Simulation summary

Crystal	Space group	Case	Theory	Remark	Result	expt.
La3In2Ga	P-3m1	-0.75% uniaxial strain along [11-20]	PBEsol	-	D(E) averaged from about 0.2 eV below to about 0.2 eV above E<sub>F</sub> 0.627 states/eV per atom; ΔE vs. the undeformed cell 0.287 meV per atom; axial stress under uniaxial loading (tensile positive) -0.416 GPa	-
Ba<sub>3</sub>Al<sub>2</sub>WO<sub>9</sub>	P-3m1, No. 164	-	vdW-DF3-opt1	doubtful	hole effective mass m<sub>h</sub>* harmonically averaged over directions 1.307 m_0	-
SrBaNBr	R-3m, No. 166	-	r2SCAN	-	theoretical smallest direct gap 1.766 eV	-
Li2MgGeS2Se2	C2	-	MS-PBEl	-	theoretical smallest direct gap 2.587 eV	-
BaCaLa<sub>2</sub>O<sub>5</sub>	Immm, No. 71	-	OFR2	-	theoretical smallest direct gap 2.470 eV	-
ZrRuPdSi2	I-4m2	-	PBEsol	-	bulk modulus 196 GPa	-
ScSbO<sub>4</sub>	I4<sub>1</sub>/a, No. 88	-	HISS	-	theoretical smallest direct gap 5.848 eV	-
Si<sub>2</sub>CGe	Fmm2, No. 42	-2.4% uniaxial strain along [001]	r2SCAN	-	length of lattice vector a 3.508 Å; cell length b 8.915 Å; unit-cell edge length c 8.264 Å; density 3.619 g/cm^3; mean distance to the closest neighbouring atom 1.952 Å; shortest bond length from Si to its first coordination sphere 1.920 Å	-
Ti<sub>5</sub>Al	Cmmm, No. 65	-	HSE06	-	atomic volume 16.8 A^3/atom	-
4H-SiC	-	-	G0W0+BSE	-	refractive index at 589 nm including excitonic effects 2.601	refractive index 2.64 (4H, at 600 nm)
NbW2S4	C2/m	-	PET-OMat-S (machine-learned potential)	-	lowest ω<sub>opt</sub>(Γ) (< 0 if imaginary) 123.2 cm⁻¹	-
CdHg3Te4	Amm2	-	r2SCAN	-	atomic volume 35.5 A^3/atom	-
CaCuAgSi2	I-4m2	-	N12	-	D(E) averaged from about 0.2 eV below to about 0.2 eV above E<sub>F</sub> 0.272 states/eV per atom	-
LaAgAl<sub>6</sub>	P4/mmm, No. 123	-	AM05	-	D(E) averaged from about 0.2 eV below to about 0.2 eV above E<sub>F</sub> 0.276 states/eV per atom	-
RbKO	R-3m, No. 166	-	PET-OMat-S (machine-learned potential)	doubtful: it relaxed to a cell whose proportions differ from the given one's by over 8%	bulk modulus 15 GPa	-
FeCo<sub>4</sub>Pd	P3m1, No. 156	on the lattice of FeCo4Ni	r2SCAN	-	magnetic moment 1.69 Bohr magnetons per atom	-